Calculated properties

Within optB86b-vdW, a van der Waals heterostructure of monolayer InSe on polar monolayer Al2Te3 (α-In2Se3 structure) (1×1 on 1×1 cells, the polar layer strained to fit, the polar layer's dipole away from InSe, which lies on its sixfold side) (remark: not checked against measurements) is found to have a conduction-band offset (CBO) of InSe with respect to the polar layer of 0.238 eV and an InSe CBM referenced to the vacuum level on the polar-layer side of -3.194 eV.